Task: estimate the LAK on r2SCAN geometries result for an O atom (bonded to 1 In, 2 Ga and 1 Zn; 3.58 Å from the defect) at an O vacancy (charge +2; the missing O was bonded to 2 Ga and 1 Zn; nearest metals Zn at 2.1 Å, Ga at 2.4 Å, Zn at 2.9 Å, Ga at 2.9 Å and In at 3.1 Å) in a-InGaZnO4 (remark: such values missed their lab check; a learned potential made the glass).
Answer: ¹⁷O NMR quadrupolar coupling parameter C_Q -1.94 MHz

Q: What does r2SCAN give for a Zn atom (bonded to 4 O and 1 H; to 4 O without the defect; 1.78 Å from the defect) at an O vacancy holding one H (charge +1; as H on metal; the missing O was bonded to 1 Ga and 3 Zn; nearest metals Zn at 1.9 Å, Ga at 2.0 Å, Zn at 2.0 Å, Zn at 2.4 Å and Zn at 3.1 Å) in amorphous Ga-Zn mixed oxide with a molar Ga-to-Zn ratio of 1:5 (remark: such values missed their lab check; a learned potential made the glass)?
A: The electric quadrupole interaction constant C_Q(⁶⁷Zn) is 21.2 MHz and the quadrupolar asymmetry is 0.44.

Task: estimate the ωB97M-V//ωB97X-D3(BJ) result for gaseous S(OH)(OtBu) (name: (tert-butoxo)(hydroxo)sulfur).
Answer: proportion of S 3p character in the extra electron's orbital at the rearranged anion geometry 63 %, proportion of O 2p character in the extra electron's orbital at the rearranged anion geometry 33 % and RMS radius of the excess-electron orbital in the rearranged anion 1.6 angstrom

Q: What does DD-PBE0 on HSE06 geometries give for the complex formed by Hf incorporated on the Al sublattice and an O vacancy in α-Al2O3 (charge -1, spin 1, about C1 symmetry, nucleus: Al with 5 O at 1.83 to 2.07 Å, 2.65 Å from the atom with the most spin, mean of 2 alike) (remark: the ground state is unsure)?
A: The ²⁷Al quadrupolar coupling constant is -9.08 MHz and the local spin population from Voronoi analysis is 0.192 electrons.